Simulation summary

trigonal Sr$_3$ScTi$_2$O$_9$ (P$\bar{3}$m1), zirconium atom occupying a strontium lattice site (site 2 of 2), substitution level 1/6 | PET-OMat-S (machine-learned potential) | substitution energy -2.08 eV
tetragonal Ca$_3$AsClBr$_2$ (P4/mmm), antimony atom occupying an arsenic lattice site, substitution level 1/4 | hybrid DFT (HSE06) (remark: doubtful: it includes the strain energy of another functional's geometry) | substitution energy 0.75 eV